Computed values

1. ScInGaCoO6 (space group R3, No. 146): PBE0 average volume per atom 10.5 A^3/atom
2. KCrSe2 (space group R-3m, No. 166): r2SCAN meta-GGA average volume per atom 23.5 A^3/atom
3. Co3Pt2PdNi2 (space group Pmmm, No. 47): EAM (force field) average volume per atom 12.3 A^3/atom
4. In2Ga3AlAs6 (space group C222, No. 21), under biaxial strain of -1.5% in the (001) plane: PET-MAD-S 1.6 (machine-learned potential) average volume per atom 24.2 A^3/atom
5. NbMoO5 (space group Pmma, No. 51): PET-MAD-S 1.6 (machine-learned potential) average volume per atom 12.4 A^3/atom
6. C10H8N2O2Te (space group P-1, No. 2): SevenNet-l3i5+D3(BJ) (machine-learned potential) (remark: doubtful: it relaxed to a cell whose proportions differ from the given one's by over 8%) average volume per atom 10.5 A^3/atom
7. Cd2Hg3Se2TeS2 (space group Pm, No. 6), under 4.5 GPa: Stillinger-Weber (force field) average volume per atom 25.8 A^3/atom
8. NbPdSi (space group Pnma, No. 62): PET-MAD-S 1.6 (machine-learned potential) average volume per atom 15.1 A^3/atom
9. Zn4SeTe2S (space group Cm, No. 8), +0.8% [001] uniaxial strain: HSE06 hybrid DFT average volume per atom 25.2 A^3/atom
10. TiCo5 (space group Cm, No. 8), under biaxial strain of +0.75% in the (010) plane: DFT (PBEsol) average volume per atom 11.0 A^3/atom
11. Au7Cu2In2 (space group Immm): DFT (PBEsol) average volume per atom 17.4 A^3/atom
12. Sc2VAsO8 (space group I-4, No. 82), +2% [001] uniaxial strain: HSE06 hybrid DFT average volume per atom 10.5 A^3/atom